Simulation summary

amorphous InGaZnO$_4$ generated with a cooling rate of 270 K/ps, In atom (bonded to 5 O; to 6 O without the defect; 3.61 Å from the defect) at an O vacancy holding two H (charge 0; as two H on metals; the missing O was bonded to 2 In and 2 Zn; nearest metals Zn at 1.8 Å, Zn at 2.0 Å, In at 2.2 Å, Ga at 3.4 Å and Ga at 3.5 Å)
functional: HSE06 on r2SCAN geometries
remark: such values missed their lab check, which had only other elements; a learned potential made the glass; includes a lasting rearrangement of the glass
quadrupole coupling C_Q of ¹¹⁵In: -320 MHz

amorphous In-Ga-Zn-O (In:Ga:Zn = 2:1:2), In atom (bonded to 4 O at 2.02 to 2.17 Å), quenched, defect-free, sample ID 2
functional: LAK on r2SCAN geometries
remark: such values missed their lab check, which had only other elements; a learned potential made the glass
quadrupole coupling C_Q of ¹¹⁵In: 342 MHz

amorphous In-Ga-Zn-O (In:Ga:Zn = 2:2:1), In atom (bonded to 6 O at 2.04 to 2.62 Å), quenched, defect-free, sample ID 6
functional: LAK on r2SCAN geometries
remark: such values missed their lab check, which had only other elements; a learned potential made the glass
quadrupole coupling C_Q of ¹¹⁵In: 248 MHz

amorphous In-Ga-Zn-O (In:Ga:Zn = 10:1:1), In atom (bonded to 6 O; 3.65 Å from the defect) at an O vacancy (charge 0; the missing O was bonded to 4 In; nearest metals In at 1.9 Å, In at 2.1 Å, In at 2.3 Å, In at 2.3 Å and In at 3.4 Å)
functional: LAK on r2SCAN geometries
remark: such values missed their lab check, which had only other elements; a learned potential made the glass
quadrupole coupling C_Q of ¹¹⁵In: 153 MHz

a-InZnO (In:Zn = 1:1), In atom (bonded to 5 O; 3.92 Å from the defect) at interstitial H (charge -1; as H on metal; nearest metals Zn at 1.6 Å, Zn at 1.8 Å, In at 2.6 Å, In at 2.8 Å and Zn at 3.2 Å)
functional: DFT (r2SCAN)
remark: such values missed their lab check, which had only other elements; a learned potential made the glass; usually not the lowest form at this charge; includes a lasting rearrangement of the glass
quadrupole coupling C_Q of ¹¹⁵In: -219 MHz
field-gradient asymmetry η: 0.28

a-InGaO (In:Ga = 3:1), In atom (bonded to 5 O; 2.65 Å from the defect) at interstitial H (charge -1; as a hydroxyl; nearest metals In at 2.6 Å, In at 2.6 Å, In at 3.2 Å, Ga at 3.2 Å and In at 3.3 Å)
functional: DFT (r2SCAN)
remark: such values missed their lab check, which had only other elements; a learned potential made the glass; it may ionize in a larger cell; metals trap two of the electrons, and in HSE06 such forms are almost never as stable as charge +1
quadrupole coupling C_Q of ¹¹⁵In: 177 MHz
field-gradient asymmetry η: 0.66

amorphous In-Ga-Zn-O (In:Ga:Zn = 1:4:1), In atom (bonded to 5 O at 2.06 to 2.25 Å), quenched, defect-free, sample ID 2
functional: HSE06 on r2SCAN geometries
remark: such values missed their lab check, which had only other elements; a learned potential made the glass
quadrupole coupling C_Q of ¹¹⁵In: -239 MHz

amorphous In-Zn oxide (In:Zn = 5:1), In atom (bonded to 5 O at 2.03 to 2.18 Å), defect-free, quenched sample 1
functional: LAK on r2SCAN geometries
remark: such values missed their lab check, which had only other elements; a learned potential made the glass
quadrupole coupling C_Q of ¹¹⁵In: -232 MHz